Relaxed structures from a DFT study of O on As's site at the perfect screw dislocation in GaAs (F-43m)

They can include metastable forms and reference structures, such as a clean host or a free molecule. Learned potentials proposed many of the starting structures, and made any amorphous part.

The defect in the dipole's cell (As287Ga288O), relaxed in r2SCAN:
576
Lattice="21.2493 -19.6576 2.0034 20.655 19.6576 -2.0062 0 0 16.0337" pbc="T T T"
Ga 30.109 10.222 -0.97
As 13.829 9.374 -0.778
As 27.782 9.441 -0.759
Ga 13.831 6.914 -0.692
As 25.476 6.164 -0.56
Ga 16.15 10.185 -0.609
Ga 23.127 10.254 -0.569
As 16.146 12.639 -0.581
Ga 25.432 13.551 -0.596
As 18.512 6.122 -0.507
Ga 20.824 6.959 -0.486
As 20.812 9.416 -0.534
As 23.116 12.713 -0.512
Ga 18.457 13.476 -0.486
Ga 18.544 3.668 -0.357
As 18.435 15.93 -0.342
Ga 20.734 16.782 -0.305
Ga 40.682 0.393 0.003
As 20.637 19.232 -0.049
Ga 5.782 0.482 0.112
As 25.704 -3.659 0.391
Ga 14.123 -2.956 0.385
As 5.682 2.923 0.385
Ga 35.953 3.604 0.445
Ga 28.016 -2.806 0.474
Ga 30.064 0.481 0.469
As 33.663 2.733 0.641
Ga 7.998 3.7 0.62
As 11.853 -3.885 0.694
As 8.004 6.166 0.732
As 30.406 -6.928 0.829
Ga 11.811 -6.303 0.775
Ga 31.288 6.943 0.911
As 10.332 9.409 0.974
As 31.292 9.405 0.987
As 9.46 -6.977 1.12
Ga 10.324 6.948 1.058
Ga 32.712 -6.11 1.174
As 32.697 -3.637 1.246
As 28.941 6.254 1.234
Ga 12.663 10.184 1.194
As 12.725 2.789 1.33
Ga 28.955 3.832 1.323
Ga 26.622 10.266 1.289
As 15.012 6.102 1.362
As 17.322 9.378 1.413
As 24.3 9.445 1.419
As 26.619 12.731 1.36
Ga 14.981 13.447 1.415
Ga 7.04 -2.77 1.526
Ga 15.028 3.641 1.518
As 21.997 6.149 1.526
Ga 17.331 6.922 1.472
Ga 24.312 6.987 1.451
Ga 19.636 10.214 1.47
As 19.624 12.67 1.514
Ga 21.934 13.51 1.516
As 4.739 -3.644 1.581
Ga 35.025 -2.921 1.576
As 26.668 2.9 1.604
As 10.711 -0.567 1.662
As 19.717 2.848 1.684
Ga 22.022 3.691 1.672
As 21.898 15.965 1.672
As 34.921 -0.48 1.934
Ga 12.946 0.372 1.92
Ga 26.612 0.43 1.932
As 17.51 -0.453 2.025
As 24.343 -0.399 2.002
Ga 2.264 0.434 1.995
Ga 19.807 0.399 1.972
Ga 37.224 0.372 2.005
As 6.952 -0.334 2.096
As 19.987 -16.814 2.289
Ga 22.292 -15.961 2.305
As 22.2 -3.693 2.291
Ga 17.574 -2.906 2.277
Ga 24.503 -2.84 2.33
As 22.274 -13.505 2.445
As 19.922 -6.99 2.445
Ga 22.232 -6.147 2.447
As 15.272 -3.754 2.406
As 37.168 2.813 2.39
Ga 4.524 3.729 2.406
Ga 17.616 -12.749 2.496
Ga 24.586 -12.664 2.517
As 17.617 -10.289 2.547
As 24.589 -10.204 2.547
Ga 19.929 -9.448 2.495
Ga 15.281 -6.21 2.541
As 15.305 -13.588 2.599
As 26.911 -6.901 2.603
As 29.267 -3.615 2.607
Ga 10.612 -2.916 2.614
Ga 26.902 -9.356 2.678
As 9.171 3.015 2.722
Ga 12.966 -9.486 2.762
As 12.971 -7.033 2.775
Ga 29.241 -6.082 2.777
Ga 32.482 3.646 2.75
As 32.475 6.109 2.852
Ga 29.991 0.639 2.982
Ga 30.116 10.243 3.044
Ga 9.071 0.609 3.068
As 11.518 6.114 3.132
As 33.919 -7.026 3.169
Ga 8.291 -6.106 3.188
Ga 11.52 3.646 3.229
Ga 31.579 -2.895 3.313
As 30.131 3.041 3.297
Ga 13.838 6.922 3.33
Ga 27.783 7.013 3.289
As 13.829 9.382 3.253
As 27.784 9.466 3.276
As 8.314 -3.632 3.361
Ga 16.152 10.185 3.402
Ga 23.126 10.245 3.44
As 16.148 12.639 3.432
Ga 25.43 13.538 3.407
As 18.506 6.11 3.501
As 25.47 6.184 3.457
Ga 20.821 6.95 3.521
As 20.809 9.408 3.473
As 23.114 12.702 3.494
Ga 18.457 13.479 3.528
As 36.229 -3.76 3.55
Ga 3.543 -2.838 3.645
As 16.219 2.816 3.586
Ga 25.492 3.729 3.584
Ga 38.525 -2.909 3.684
As 23.188 2.885 3.701
Ga 18.534 3.654 3.654
As 18.432 15.935 3.674
Ga 20.729 16.787 3.711
As 38.465 -0.458 3.943
As 27.895 -0.328 3.931
As 3.373 -0.397 3.987
As 20.96 -0.425 4.007
Ga 16.273 0.374 3.972
Ga 23.235 0.436 3.984
Ga 40.749 0.398 3.999
As 20.63 19.236 3.998
As 13.943 -0.48 4.072
Ga 5.643 0.438 4.074
Ga 33.906 0.365 4.054
As 23.47 -16.774 4.286
Ga 18.818 -16.002 4.33
As 18.739 -3.727 4.297
Ga 21.04 -2.876 4.268
As 31.667 -0.561 4.297
Ga 18.762 -6.182 4.444
As 25.698 -3.637 4.394
Ga 14.081 -2.927 4.393
As 5.701 2.908 4.396
As 18.798 -13.545 4.478
As 25.755 -13.474 4.528
Ga 21.108 -12.7 4.46
As 21.103 -10.242 4.501
Ga 23.417 -9.399 4.536
As 16.454 -7.022 4.533
As 23.411 -6.941 4.476
Ga 28.003 -2.766 4.457
Ga 35.984 3.627 4.459
Ga 14.144 -12.764 4.648
Ga 16.457 -9.478 4.569
Ga 25.726 -6.095 4.563
As 33.684 2.78 4.649
Ga 28.069 -12.651 4.698
As 14.146 -10.311 4.719
As 28.073 -10.199 4.703
As 11.747 -3.664 4.681
Ga 7.99 3.835 4.681
As 30.41 -6.962 4.84
Ga 11.762 -6.151 4.776
As 7.982 6.259 4.756
Ga 30.398 -9.415 4.928
Ga 31.285 6.938 4.919
As 10.335 9.421 4.987
As 31.289 9.4 4.994
As 9.453 -6.949 5.138
Ga 10.328 6.963 5.066
Ga 32.766 -6.293 5.169
As 32.813 -3.881 5.227
Ga 12.663 10.19 5.239
As 28.96 6.174 5.258
Ga 26.61 10.277 5.311
As 12.719 2.738 5.37
Ga 28.963 3.713 5.377
As 15.009 6.08 5.377
As 17.323 9.372 5.423
As 24.295 9.443 5.434
As 26.602 12.732 5.379
Ga 14.985 13.438 5.433
Ga 7.059 -2.813 5.501
Ga 15.027 3.613 5.539
As 21.991 6.151 5.539
Ga 17.328 6.914 5.482
Ga 24.304 6.985 5.471
Ga 19.639 10.211 5.478
As 19.631 12.669 5.522
Ga 21.943 13.513 5.523
As 4.746 -3.662 5.582
Ga 35.081 -2.961 5.567
As 26.648 2.925 5.606
Ga 9.034 0.556 5.676
As 19.717 2.849 5.695
Ga 22.022 3.697 5.685
As 21.912 15.97 5.677
As 35.142 -0.514 5.929
Ga 26.722 0.484 5.896
As 17.509 -0.458 5.981
As 6.825 -0.39 6.025
As 24.427 -0.38 6.005
Ga 19.795 0.399 5.966
Ga 37.379 0.369 6.01
Ga 12.852 0.33 6.136
Ga 2.269 0.435 6.052
As 20.005 -16.812 6.297
Ga 22.304 -15.962 6.311
As 22.214 -3.681 6.308
Ga 17.565 -2.908 6.276
Ga 24.518 -2.824 6.346
As 15.265 -3.76 6.389
As 37.196 2.804 6.391
Ga 4.523 3.731 6.391
As 22.284 -13.505 6.453
Ga 17.628 -12.737 6.508
Ga 24.593 -12.662 6.527
Ga 19.937 -9.439 6.508
As 19.93 -6.981 6.459
Ga 15.279 -6.215 6.539
Ga 22.242 -6.137 6.46
As 15.317 -13.571 6.617
As 17.624 -10.279 6.561
As 24.587 -10.207 6.555
As 26.9 -6.924 6.604
As 29.225 -3.648 6.585
Ga 12.962 -9.485 6.739
Ga 26.905 -9.381 6.679
As 12.961 -7.028 6.725
As 9.165 2.873 6.655
Ga 29.22 -6.103 6.77
Ga 10.611 -3.017 6.828
Ga 32.447 3.625 6.785
As 31.671 -0.611 6.854
As 32.462 6.093 6.859
Ga 31.578 -3.029 7.113
As 10.695 -0.589 7.084
As 11.503 6.11 7.136
Ga 30.108 10.227 7.054
As 33.914 -7.018 7.242
Ga 8.27 -6.112 7.211
Ga 11.475 3.646 7.205
As 30.138 2.858 7.337
Ga 13.833 6.902 7.339
Ga 27.786 6.995 7.285
As 13.835 9.359 7.267
As 27.781 9.449 7.279
As 8.271 -3.653 7.402
Ga 16.154 10.178 7.414
As 16.152 12.632 7.446
Ga 25.432 13.552 7.426
As 18.512 6.122 7.513
As 25.473 6.173 7.469
Ga 20.824 6.96 7.534
As 20.812 9.416 7.486
Ga 23.127 10.255 7.452
As 23.116 12.713 7.508
Ga 18.461 13.472 7.535
As 36.231 -3.772 7.574
Ga 3.56 -2.83 7.648
As 16.242 2.819 7.605
Ga 25.501 3.716 7.626
Ga 38.519 -2.912 7.705
As 23.192 2.883 7.713
Ga 18.544 3.669 7.665
As 18.437 15.925 7.684
Ga 20.734 16.78 7.717
Ga 33.804 0.295 7.854
As 38.429 -0.468 8.023
As 3.48 -0.385 8.006
As 20.96 -0.417 8.014
As 27.792 -0.379 7.972
Ga 16.431 0.381 7.979
Ga 23.266 0.433 7.986
Ga 40.712 0.395 8.046
As 20.647 19.229 7.99
As 14.189 -0.503 8.062
Ga 5.783 0.483 8.131
Ga 30.022 0.522 8.237
As 23.467 -16.769 8.303
Ga 18.834 -15.994 8.339
As 18.73 -3.718 8.304
Ga 21.035 -2.869 8.277
As 25.711 -3.648 8.403
Ga 14.123 -2.956 8.404
As 5.683 2.925 8.404
Ga 35.971 3.591 8.449
As 18.808 -13.541 8.486
As 25.76 -13.469 8.542
Ga 21.116 -12.697 8.467
As 21.11 -10.241 8.51
Ga 23.422 -9.398 8.546
As 16.443 -7.016 8.543
As 23.417 -6.943 8.486
Ga 18.755 -6.176 8.453
Ga 28.026 -2.792 8.493
Ga 16.447 -9.476 8.58
Ga 25.732 -6.099 8.571
As 33.673 2.71 8.626
Ga 7.998 3.703 8.638
Ga 14.13 -12.756 8.66
Ga 28.066 -12.625 8.743
As 14.126 -10.291 8.727
As 28.074 -10.174 8.728
As 11.854 -3.884 8.713
As 30.404 -6.933 8.841
Ga 11.812 -6.301 8.795
As 8.005 6.171 8.75
Ga 30.404 -9.397 8.942
Ga 31.289 6.935 8.931
As 10.331 9.417 8.994
As 31.291 9.397 9.006
As 9.46 -6.974 9.14
Ga 10.325 6.954 9.077
Ga 32.713 -6.142 9.19
As 32.71 -3.666 9.24
Ga 12.656 10.205 9.224
As 12.725 2.788 9.349
As 28.961 6.189 9.261
Ga 26.621 10.27 9.318
Ga 29 3.747 9.363
As 15.013 6.099 9.389
As 17.323 9.379 9.437
As 24.299 9.447 9.441
As 26.618 12.734 9.383
Ga 14.978 13.459 9.432
Ga 7.04 -2.77 9.545
Ga 15.028 3.639 9.54
As 21.995 6.151 9.548
Ga 17.331 6.923 9.492
Ga 24.309 6.989 9.478
Ga 19.637 10.214 9.489
As 19.624 12.67 9.536
Ga 21.934 13.51 9.536
As 4.74 -3.643 9.601
Ga 35.04 -2.941 9.553
As 26.688 2.889 9.621
As 10.71 -0.567 9.679
As 19.718 2.848 9.706
Ga 22.024 3.694 9.698
As 21.898 15.964 9.693
As 34.838 -0.521 9.93
Ga 12.944 0.372 9.938
As 17.511 -0.452 10.049
As 24.421 -0.389 10.039
Ga 37.166 0.348 10.03
Ga 2.271 0.436 10.023
Ga 19.809 0.4 10.003
Ga 26.72 0.426 9.995
As 6.954 -0.332 10.114
As 19.997 -16.811 10.316
Ga 22.301 -15.954 10.329
As 22.215 -3.686 10.311
Ga 17.574 -2.906 10.298
As 15.272 -3.754 10.425
Ga 24.523 -2.834 10.354
As 37.143 2.787 10.411
Ga 4.528 3.735 10.425
As 22.282 -13.497 10.466
Ga 17.619 -12.753 10.512
Ga 24.595 -12.651 10.537
Ga 19.932 -9.447 10.513
As 19.928 -6.988 10.463
Ga 22.239 -6.141 10.466
As 15.306 -13.598 10.613
As 17.619 -10.291 10.565
As 24.603 -10.188 10.565
As 26.94 -6.864 10.616
Ga 15.28 -6.211 10.562
As 29.316 -3.528 10.613
Ga 10.611 -2.915 10.632
Ga 26.918 -9.328 10.693
As 9.172 3.017 10.739
Ga 12.966 -9.49 10.783
As 12.97 -7.037 10.795
Ga 29.278 -6.022 10.785
Ga 30.329 0.368 10.775
Ga 32.474 3.624 10.765
As 32.476 6.085 10.864
Ga 9.072 0.611 11.085
As 11.518 6.118 11.149
Ga 30.114 10.235 11.062
As 33.906 -6.995 11.205
Ga 8.29 -6.105 11.208
Ga 31.64 -2.635 11.214
Ga 11.52 3.649 11.247
As 30.197 2.821 11.289
Ga 13.835 6.932 11.348
Ga 27.798 6.98 11.303
As 13.825 9.396 11.272
As 27.789 9.443 11.29
As 8.314 -3.632 11.38
O 31.826 -0.699 11.439
Ga 16.149 10.196 11.421
Ga 25.428 13.543 11.425
As 18.505 6.111 11.52
As 25.476 6.174 11.473
Ga 20.818 6.953 11.54
As 20.808 9.409 11.492
Ga 23.123 10.246 11.46
As 16.139 12.651 11.453
As 23.114 12.704 11.513
Ga 18.451 13.483 11.545
As 36.205 -3.752 11.569
As 16.219 2.813 11.604
Ga 25.509 3.717 11.603
Ga 38.504 -2.914 11.701
Ga 3.542 -2.837 11.664
As 23.2 2.88 11.718
Ga 18.532 3.655 11.672
As 18.418 15.937 11.693
Ga 20.718 16.786 11.728
As 28.117 -0.341 11.946
As 38.42 -0.466 11.965
As 3.381 -0.396 12.008
As 20.987 -0.424 12.026
Ga 33.512 0.153 12.012
Ga 16.267 0.372 11.99
Ga 23.276 0.43 12.009
Ga 40.715 0.393 12.02
As 20.621 19.234 12.007
As 13.938 -0.482 12.089
Ga 5.648 0.441 12.093
As 23.474 -16.771 12.308
As 18.745 -3.728 12.314
Ga 21.047 -2.876 12.286
Ga 18.8 -16.016 12.352
As 25.724 -3.632 12.409
Ga 14.078 -2.929 12.41
As 5.705 2.911 12.413
As 18.788 -13.557 12.497
As 25.761 -13.466 12.547
Ga 21.101 -12.705 12.479
As 21.103 -10.245 12.518
As 23.421 -6.938 12.492
Ga 18.763 -6.185 12.462
Ga 28.035 -2.762 12.498
Ga 35.896 3.526 12.477
Ga 16.453 -9.487 12.587
Ga 23.419 -9.397 12.553
As 16.454 -7.029 12.55
Ga 25.739 -6.089 12.581
Ga 14.141 -12.784 12.667
Ga 28.073 -12.636 12.715
As 14.144 -10.327 12.737
As 28.08 -10.18 12.719
As 11.745 -3.667 12.698
As 33.565 2.64 12.665
Ga 7.993 3.842 12.696
Ga 11.76 -6.155 12.794
As 7.985 6.266 12.771
Ga 30.403 -9.383 12.941
As 30.408 -6.92 12.852
Ga 31.285 6.915 12.937
As 10.332 9.439 12.998
As 31.288 9.382 13.007
Ga 32.724 -6.13 13.148
Ga 10.33 6.977 13.079
As 9.452 -6.955 13.155
As 32.737 -3.675 13.222
Ga 12.647 10.249 13.233
As 28.978 6.101 13.251
Ga 26.61 10.275 13.316
As 12.719 2.738 13.385
Ga 29.012 3.614 13.383
As 15.009 6.081 13.389
As 17.321 9.376 13.438
As 24.296 9.44 13.447
As 26.602 12.73 13.39
Ga 14.968 13.466 13.449
Ga 7.06 -2.812 13.518
Ga 17.326 6.917 13.498
Ga 24.305 6.981 13.482
Ga 19.637 10.214 13.494
As 19.628 12.671 13.537
Ga 21.94 13.515 13.539
As 4.746 -3.659 13.6
Ga 35.054 -2.927 13.588
As 26.671 2.899 13.616
Ga 15.026 3.614 13.554
As 21.991 6.15 13.552
Ga 9.037 0.559 13.693
As 19.717 2.847 13.707
Ga 22.023 3.695 13.695
As 21.909 15.972 13.691
As 34.949 -0.506 13.927
Ga 26.847 0.461 13.909
As 17.507 -0.461 13.992
As 6.829 -0.389 14.043
As 24.504 -0.381 14.013
Ga 37.235 0.347 13.989
Ga 19.793 0.396 13.97
Ga 2.263 0.434 14.065
Ga 12.85 0.33 14.152
As 19.99 -16.817 14.318
Ga 22.294 -15.965 14.329
As 22.223 -3.684 14.322
Ga 17.564 -2.911 14.29
As 15.264 -3.764 14.404
Ga 24.533 -2.826 14.36
As 37.152 2.785 14.413
Ga 4.522 3.73 14.406
As 22.28 -13.508 14.47
Ga 17.593 -12.777 14.525
Ga 24.592 -12.66 14.545
Ga 19.924 -9.455 14.523
As 19.927 -6.992 14.474
Ga 22.242 -6.143 14.475
As 15.275 -13.642 14.635
As 17.609 -10.307 14.578
As 24.591 -10.204 14.572
As 26.913 -6.911 14.624
Ga 15.276 -6.22 14.555
As 29.262 -3.609 14.615
Ga 26.91 -9.369 14.697
As 12.959 -7.037 14.741
As 9.167 2.876 14.67
Ga 12.959 -9.495 14.756
Ga 29.232 -6.065 14.796
Ga 10.609 -3.016 14.844
Ga 32.391 3.589 14.827
As 31.628 -0.386 14.933
As 32.453 6.069 14.881
As 10.695 -0.589 15.101
As 11.503 6.114 15.148
As 33.883 -6.941 15.221
Ga 8.269 -6.114 15.226
Ga 31.573 -2.777 15.177
Ga 11.476 3.649 15.219
Ga 27.79 6.986 15.263
As 8.271 -3.654 15.418
As 30.103 2.822 15.42
As 36.201 -3.747 15.601
As 16.242 2.818 15.618
Ga 25.504 3.706 15.629
Ga 38.497 -2.906 15.722
Ga 3.558 -2.829 15.663
As 23.19 2.879 15.718
As 38.387 -0.459 15.991
As 3.478 -0.385 16.018
As 20.955 -0.422 16.01
As 27.826 -0.385 16.044
Ga 33.686 0.285 15.993
Ga 16.43 0.38 15.99
Ga 23.261 0.427 15.962
As 14.188 -0.504 16.075
As 23.465 -16.771 16.317
As 18.728 -3.723 16.317
Ga 21.033 -2.873 16.285
Ga 18.798 -16.011 16.352
As 18.791 -13.555 16.502
Ga 21.102 -12.708 16.481
As 21.101 -10.251 16.525
As 23.411 -6.951 16.503
Ga 18.752 -6.182 16.466
As 25.759 -13.471 16.557
Ga 16.44 -9.485 16.593
Ga 23.415 -9.407 16.561
As 16.44 -7.023 16.557
Ga 25.725 -6.11 16.588
Ga 14.116 -12.774 16.675
As 14.121 -10.303 16.741
As 28.075 -10.174 16.746
Ga 28.066 -12.624 16.759
Ga 30.405 -9.391 16.958
